## crystalline NbTiC2 on amorphous HfO2 with 2 O/nm² between them
r2SCAN with HSE06 band edges results
remark: a learned potential made the glass; doubtful
hole injection barrier: 2.508 eV

## Sc₃Pt on an amorphous ZrO₂ substrate
r2SCAN with HSE06 band edges results
remark: a learned potential made the glass; doubtful
hole injection barrier: 4.298 eV

## amorphous Hf0.9Zr0.1O2 on GaN
r2SCAN with hybrid band edges results
remark: a learned potential made the glass
VBM of the semiconductor relative to the insulator: 1.069 eV

## Bi₃Zr on an amorphous Al₂O₃ substrate
r2SCAN with HSE06 band edges results
remark: a learned potential made the glass; doubtful
hole injection barrier: 4.198 eV